Calculated properties

Compound, Space group, System, Theory, Remark, Result
Hf4S5Se2Te, Cm, "neutral S vacancy (site 2 of 5), 24-atom cell", r2SCAN+D3(BJ), -, mean outward shift of the defect site's first shell of neighbours 0.021 Å; largest shift of a host atom 0.045 Å
ordered GaP0.6Sb0.4, Imm2, -, PET-OMat-S (machine-learned potential), -, shear modulus (Hill average) 38.31 GPa; Young's modulus (Hill average) 94.48 GPa; Poisson's ratio (Hill average) 0.233; Vickers hardness (empirical estimate) 5.784 GPa; longitudinal speed of sound in a polycrystal 4.837 km/s; transverse speed of sound in a polycrystal 2.853 km/s
Si9C, I-4, "neutral Si vacancy (site 1 of 3), 30-atom cell, Si-rich", mBEEF, doubtful: it includes the strain energy of another functional's geometry, formation energy 3.95 eV
ordered Ga1.5Al1.5N2As, P3m1, "neutral V_Ga (next to 4 N), 36-atom cell", hybrid DFT (HSE06), -, density of states within about 0.4 eV of the Fermi level 0.077 states/eV per atom
BaSrNCl, R3m, "neutral V_Sr, 28-atom cell", TASK, -, net spin moment of the cell 1.995 μB; largest spin moment on one atom 0.480 μB
CeSbTe, -, "film, in (001) orientation,, about 9 Å thick, with S for the outermost Te", hybrid DFT (HSE06), -, largest spin moment on one atom 0.999 μB
MgBeCd4Zn2Te8, Cm, -, DFT (PBEsol), -, formation energy -0.40 eV per atom
Cd3S2Te, P6_3mc, "(10-10) slab, 11.1 Å film", DFT (PBEsol), -, ionization potential 5.13 eV
Sr3SiCl2, Immm, "(100) slab, 12.2 Å film", hybrid DFT (HSE06), -, mean distance to the nearest neighbour 3.021 Å; distance between the film's outermost nuclei 9.498 Å; shortest distance between two atoms 2.919 Å
TaAlCo3Cu, R3m, -, DFT (r2SCAN), -, volume 12.6 Å³ per atom
Ti2MoGe2Si4, -, "film, in (001) orientation,, about 13 Å thick (on the ordered crystal's own axes), with Sn for the outermost Si", DFT (PBEsol), -, mean distance to the nearest neighbour 2.567 Å; height between the outermost atoms 11.74 Å; distance from a replaced site to the nearest atom of the rest of the film 2.757 Å
Ta5W4Pt, P4/mmm, -, DFT (PBEsol), -, volume 16.5 Å³ per atom
YPtAg, Cmcm, "(010) slab, 14.3 Å film", hybrid DFT (HSE06), doubtful: it includes the strain energy of another functional's geometry, surface energy 1.53 J/m²
silicon disulfide, Pna2_1, "(010) slab, 11.6 Å film", hybrid DFT (HSE06), -, calculated band gap 3.77 eV
NaCdAs, Pnma, "(001) slab, 12.0 Å film", hybrid DFT (HSE06), doubtful: it includes the strain energy of another functional's geometry, surface energy 0.47 J/m²
Hf2SnS4Se2, Cm, "neutral V_Hf (site 2 of 2), 27-atom cell", rev-vdW-DF2, -, calculated widest gap near the Fermi level 0.319 eV; calculated gap between filled and empty levels 0.319 eV
TiNb4C4, I4/m, -, LAK, -, density of states within about 0.4 eV of the Fermi level 0.393 states/eV per atom
Ru4Rh3, P6_3/m, "(0001) slab, 4.3 Å film", DFT (PBEsol), -, surface energy 2.70 J/m²
TiMoC, -, "film, in (11-20) orientation,, about 8 Å thick, with Al for the outermost Ti", DFT (r2SCAN), -, density of states within about 0.2 eV of the Fermi level 0.732 states/eV per atom
Co3Si2Ge, P-3m1, -, r2SCAN+SOC, -, "density of states within about 0.4 eV of the Fermi level 0.395 states/eV per atom; largest spin moment on one atom 0.967 μB; largest orbital moment on one atom, in size 0.021 μB"
Li2TaO3, C2/m, "(010) slab, 13.2 Å film", DFT-LDA, -, electron affinity 3.23 eV
Cs2MgBr4, I4/mmm, -, DFT-LDA, -, formation energy -1.98 eV per atom
In4Bi3SbO8, R-3m, -, TM, doubtful: it includes the strain energy of another functional's geometry, formation energy -1.33 eV per atom
ruthenium diboride, Pmmn, "(110) slab, 7.3 Å film", BLYP, -, work function 4.83 eV